First-principles data

amorphous InGaZnO4, Ga atom (bonded to 4 O; 3.27 Å from the defect) at an O vacancy (charge 0; the missing O was bonded to 1 Ga and 2 Zn; nearest metals Zn at 1.6 Å, Ga at 1.7 Å, Zn at 1.8 Å, Zn at 2.7 Å and Zn at 3.3 Å) by r2SCAN meta-GGA (remark: not checked against measurements; a learned potential made the glass; with the core hole its sign may differ) -> initial-state Ga 1s binding-energy shift (relative to its element's mean in the defect-free film) -0.10 eV, initial-state Ga 1s binding-energy shift (relative to the same atom without the defect) 0.07 eV